Compound & Symmetry & System & Functional & Remark & Result \\
\hline
adsorbate-free Ru (0001) facet & - & N atom (in C6H18N3Ti; bonded to 2 C and Ti) of the adsorbed product of the step Ti(NMe2)4 → Ti(NMe2)3* + NMe2*, coverage 0.99 per nm² & r²SCAN ΔSCF on r²SCAN+rVV10 geometries & not checked against measurements; the product may have lower forms & initial-state part of the N 1s shift (relative to N bonded to 2 C and Ti in gaseous Ti(NMe2)4, after adding the adsorbate-free surface's work function) 1.81 eV \\
V2B3 & Cmcm & - & r²SCAN+SOC & not checked against measurements & spin-summed Fermi surface area 30.2 Å⁻²; average carrier speed at the Fermi level 4.38 ×10⁵ m/s; g(E_F), electronic density of states per atom at the Fermi level 0.393 states/(eV atom) \\
decomposition of SiHF3* into SiF3* and H* over Ni/Si-terminated NiSi(010) (lattice constants ordered b < a < c) & - & - & harmonic transition-state theory on optB88-vdW//rev-vdW-DF2 & the same calculation in rev-vdW-DF2 missed its lab check on barriers & log10 of the rate constant of the forward reaction in s⁻¹ at 200 °C 13.0; log10 of the rate constant of the forward reaction in s⁻¹ at 300 °C 13.0; log10 of the rate constant of the forward reaction in s⁻¹ at 400 °C 13.0; common logarithm of the rate constant of the back reaction in s⁻¹ per site, at 300 °C and unit coverages 6.7; common logarithm of the reaction probability per molecule striking the surface from the gas at 300 °C -0.2 \\
gas-phase dissociation HfCp2(OH)⁺ → HfCp2 + OH⁺ & - & - & ωB97M-V//ωB97X-D3(BJ) & not checked against measurements; a ground state's spin is unsure & reaction energy for dissociation at 0 K 13.08 eV \\
monoclinic (P21/c) Hf0.25Zr0.75O2 with Gd on 12.5% of the cation sites and compensating vacancies on 3.12% of the O sites & - & stress-free, one quasi-random Zr21Hf7Gd4O62 cell & r²SCAN & not checked against measurements & mean electronic dielectric constant 4.65 \\
monoclinic HfO2 & P21/c & Si on Hf's site next to a vacancy of O, charge -1, spin 1/2, on the O site with 3 Hf at a mean 2.08 Å, about C1 symmetry, nucleus: O with 1 Si at 1.70 Å and 2 Hf at 2.08 to 2.19 Å, 1.7 Å from the atom with the most spin & PBEsol on HSE06 geometries & - & ¹⁷O Fermi contact term -25.8 MHz; axial component of the ¹⁷O hyperfine tensor, (A∥ − A_iso)/2 -5.83 MHz; ¹⁷O quadrupolar coupling constant C_Q -2.83 MHz; net unpaired spin inside the atomic Voronoi polyhedron 0.041 electrons \\
CH3 adsorbed on Al/Co-terminated CoAl(110) & - & - & rev-vdW-DF2 & - & d_min(C–Co), adsorbate C to surface Co 2.16 Å; d_min(C–Al), adsorbate C to surface Al 2.19 Å; longest C-H bond length in the adsorbate 1.12 Å \\
reaction SrF⁺(g) → Sr⁺(g) + F(g) & - & - & ωB97M-V//ωB97X-D3(BJ) & not checked against measurements & reaction energy for dissociation at 0 K 5.86 eV \\
5-layer stack of WSe2 in AbA BcB CaC AcA CaC stacking & - & sites lettered from the bottom, anions in capitals & LDA & not checked against measurements & calculated electronic band gap 0.95 eV \\
gas-phase dissociative ionization e⁻ + LaCl2(SMe) → LaCl2⁺ + SMe + 2 e⁻ & - & - & r²SCAN-D4//ωB97X-D3(BJ) & not checked against measurements & thermodynamic threshold (T = 0 K) 9.55 eV \\
overlayer of SiF on Si-terminated NbSi2(10-12) & - & 1.53 nm² cell & rev-vdW-DF2 & not checked against measurements & mean formation energy per adsorbate at 0.7 per nm², referenced to HF(g), SiH4(g) and H2(g) -1.89 eV; mean formation energy per adsorbate at 2.0 per nm², referenced to HF(g), SiH4(g) and H2(g) -1.92 eV; mean formation energy per adsorbate at 3.9 per nm², referenced to HF(g), SiH4(g) and H2(g) -1.86 eV; mean formation energy per adsorbate at 7.8 per nm², referenced to HF(g), SiH4(g) and H2(g) -1.61 eV; mean formation energy per adsorbate at 9.8 per nm², referenced to HF(g), SiH4(g) and H2(g) -1.44 eV \\
beta-Si3N4 & - & Ti substituting for Si next to B substituting for Si, charge -1, Cs symmetry, local vibrational mode: the highest of 3, mostly of atoms other than the defect's B, in a phonon gap & RPBE at r²SCAN's lattice & its lab check passed, but had no case like this & harmonic wavenumber 795 cm^-1 \\
gas-phase reaction Mo(acac)3 + H2 → MoH(acac)2 + Hacac & - & acac: acetylacetonato & ωB97M-V//PBE0-D3(BJ) & not checked against measurements & enthalpy of reaction at 298 K 188.3 kJ/mol; Gibbs free energy of reaction at 298 K and 1 bar 159 kJ/mol; Gibbs free energy of reaction at 500 K and 1 bar 138 kJ/mol; Gibbs free energy of reaction at 700 K and 1 bar 119 kJ/mol \\
an isolated pair of neutral Mn and Tl atoms & - & lowest electronic state found, spin-unrestricted & scalar-relativistic r²SCAN & - & ⟨S^2⟩ at 0.7 Å separation 0.00; ⟨S^2⟩ at 0.8 Å separation 0.00; ⟨S^2⟩ at 0.9 Å separation 0.00; ⟨S^2⟩ at 1 Å separation 0.85; ⟨S^2⟩ at 1.1 Å separation 6.01; ⟨S^2⟩ at 1.2 Å separation 12.01 \\
alpha-As2Te3 & C2/m & interstitial Si & HSE06 & - & closest silicon–arsenic distance, charge state +4 2.34 Å; closest silicon–arsenic distance, charge state +2 2.39 Å \\
unsupported (-111) nanosheet comprising 6 cationic layers of m-HfO2 (P21/c) & - & bare, doped with 1 Ca for Hf and 1 O vacancy per 44 Å² cell, dopants in the second cation layer & LDA on r²SCAN+rVV10 geometries & not checked against measurements & solution energy (taking up rock-salt CaO and giving off monoclinic HfO2) 1.172 eV per Ca; change in vacuum-level discontinuity on dopant incorporation (surface near the dopants minus remote surface) -0.36 eV \\
the reaction (CH3)2NNH2* → N(CH3)2* + NH2* on Rh(111) & - & - & harmonic transition-state theory on optB88-vdW//rev-vdW-DF2 & the same calculation in rev-vdW-DF2 missed its lab check on barriers & log10 of the rate constant of the forward reaction in s⁻¹ at 200 °C 10.8; log10 of the rate constant of the forward reaction in s⁻¹ at 300 °C 11.3; log10 of the rate constant of the forward reaction in s⁻¹ at 400 °C 11.6; common logarithm of the rate constant of the back reaction in s⁻¹ per site, at 300 °C and unit coverages 1.2; common logarithm of the reaction probability per molecule striking the surface from the gas at 300 °C 0.0 \\
α-quartz SiO2 & - & Ga substituting for Si next to C substituting for O, charge 0, spin 1/2, about C1 symmetry, nucleus: O with 2 Si at 1.61 Å, 2.8 Å from the atom with the most spin & DD-PBE0 on HSE06 geometries & - & ¹⁷O Fermi contact term -4.55 MHz; axial component of the ¹⁷O hyperfine tensor, (A∥ − A_iso)/2 -2.33 MHz; ¹⁷O quadrupolar coupling constant C_Q -4.52 MHz; net unpaired spin inside the atomic Voronoi polyhedron 0.012 electrons \\
gas-phase reaction Zr(OMe)3(OEt) → Zr(OMe)3 + OEt & - & - & a collision-limit estimate on r²SCAN-D4//PBE0-D3(BJ) & not checked against measurements & log10 of an upper bound on the high-pressure rate constant in s⁻¹ at 200 °C -28.9; log10 of an upper bound on the high-pressure rate constant in s⁻¹ at 300 °C -20.3; log10 of an upper bound on the high-pressure rate constant in s⁻¹ at 400 °C -14.2 \\
interstitial O in non-crystalline In-Zn oxide of metal ratio In:Zn = 1:3 & - & at a site where it rests at charge 0 as a peroxide ion, with O bonded to Zn at 2.06 Å, Zn at 2.06 Å, In at 2.40 Å, and O bonded to Zn at 1.96 Å, Zn at 2.16 Å, Zn at 2.24 Å, Fermi level at the conduction band minimum, against ½O2 & HSE06 (relaxed in HSE06) & a learned potential made the glass; not checked against measurements, and a related check on crystals missed; one site in one model; includes a lasting rearrangement of the glass & E_form, charge state -2 -0.61 eV \\
the gas-phase reaction SbH2F → SbH + HF & - & - & transition-state theory on CCSD(T)//PBE0-D3(BJ) & not checked against measurements; the products need a change of spin & decadic logarithm of k∞ in s⁻¹ at a temperature of 200 °C -11.2; decadic logarithm of k∞ in s⁻¹ at a temperature of 300 °C -6.8; decadic logarithm of k∞ in s⁻¹ at a temperature of 400 °C -3.8 \\
unsupported 6-cation-layer (001) slab cleaved from ferroelectric o-Hf0.5Zr0.5O2 (Pca21) & - & polar axis c, Hf and Zr in alternate planes, in-plane lattice relaxed, with areas as cut, with 1 × (OH⁻ added on the positive face and H⁺ added on the negative face) per 26 Å² cell & LDA on r²SCAN+rVV10 geometries & not checked against measurements & surface energy γ (mean of both faces, relative to the crystal and free H2O at 0 K) 1.25 J/m^2; ΔE vs. bulk m-phase (P21/c) and free H2O at 0 K 387.6 meV per cation; polymorph energy of the bulk from which the slab was cut, measured from the monoclinic (P21/c) bulk 43.9 meV per cation \\
P42/nmc-phase Hf0.5Zr0.5O2 whose cation sites are 6.25% B and whose O sites are 1.56% vacant, the vacancies compensating the dopant & - & stress-free, one quasi-random Hf15Zr15B2O63 cell & GGA-PBEsol & not checked against measurements; the tetragonal cell is distorted, and is tetragonal only on average & mean electronic dielectric constant 5.18 \\
second TS along the Si-N cleavage path for the reaction of H2SO4 with the silicon nitride model cluster Si(NH2)3-NH2 (solvent: water) & - & 3 further explicit waters, etchant at 1 mol/L, its parts already together, associative path; at this point: Si-N breaks & ωB97M-V/SMD//B3LYP-D4 & - & Wiberg index of the scissile Si–N bond to the leaving group 0.05; intrinsic atomic orbital (IAO) charge on the Si center 1.82 e; IAO atomic charge on the departing N atom -0.88 e \\